Computed values

cubic intermetallic TaMnCoGa [F4̄3m]; SG4; density of electronic states g(E) within roughly 0.4 eV on either side of the Fermi level: 0.497 states/eV per atom
tetragonal intermetallic TiCrRu₆ [P4/mmm]; revTPSS; density of electronic states g(E) within roughly 0.4 eV on either side of the Fermi level: 1.104 states/eV per atom
BaAlGa2Si [I4mm]; LDA; density of electronic states g(E) within roughly 0.4 eV on either side of the Fermi level: 0.288 states/eV per atom; largest normal-mode wavenumber at the simulation cell's Brillouin-zone center: 364.9 cm-1
VWMo2Si8 [P4/mmm]; r²SCAN; density of electronic states g(E) within roughly 0.4 eV on either side of the Fermi level: 0.221 states/eV per atom
orthorhombic intermetallic ZrMn₂Co₂Cu [Imm2]; r²SCAN (remark: not the ground state; doubtful: it relaxed to a cell whose proportions differ from the given one's by over 8%); density of electronic states g(E) within roughly 0.4 eV on either side of the Fermi level: 0.675 states/eV per atom; spin polarisation of the electronic states near the Fermi level: -44.76 %; largest normal-mode wavenumber at the simulation cell's Brillouin-zone center: 368.1 cm-1; largest local magnetic moment (spin contribution): 3.288 μB; excess enthalpy over a mechanical mixture of F4̄3m ZrCo₄Cu and F4̄3m ZrMn₄Cu: -196.7 meV/atom
BaSr3Cu2O4Se2 [I4mm]; r²SCAN; density of electronic states g(E) within roughly 0.4 eV on either side of the Fermi level: 0.293 states/eV per atom; largest normal-mode wavenumber at the simulation cell's Brillouin-zone center: 505.3 cm-1; excess enthalpy over a mechanical mixture of P4/mmm Ba₂CuO₂Se and P4/mmm Sr₂CuO₂Se: 5.944 meV/atom
CaInSn4 [C2/m]; r²SCAN (remark: doubtful: it relaxed to a cell whose proportions differ from the given one's by over 8%); density of electronic states g(E) within roughly 0.4 eV on either side of the Fermi level: 0.416 states/eV per atom; largest normal-mode wavenumber at the simulation cell's Brillouin-zone center: 160.9 cm-1
orthorhombic copper oxide CuO [Pnma]; optB86b-vdW+U; density of electronic states g(E) within roughly 0.4 eV on either side of the Fermi level: 0.530 states/eV per atom
monoclinic Cd₂MgTeSe₂ [C2/m]; LDA; density of electronic states g(E) within roughly 0.4 eV on either side of the Fermi level: 0.239 states/eV per atom
tetragonal intermetallic V₃Mn₂Co [P4/mmm]; PBEsol; density of electronic states g(E) within roughly 0.4 eV on either side of the Fermi level: 0.815 states/eV per atom; spin polarisation of the electronic states near the Fermi level: 25.50 %; largest local magnetic moment (spin contribution): 1.102 μB
Ti6Nb2VZn3 [Cmmm], -2.4% biaxial strain in the (001) plane; PBEsol; density of electronic states g(E) within roughly 0.4 eV on either side of the Fermi level: 1.237 states/eV per atom; strain energy per atom: 8.750 meV/atom; mean in-plane stress σ∥ (positive = tensile): -3.962 GPa
hexagonal intermetallic Ni₂InSn [P6̄m2]; LDA (VWN); density of electronic states g(E) within roughly 0.4 eV on either side of the Fermi level: 0.519 states/eV per atom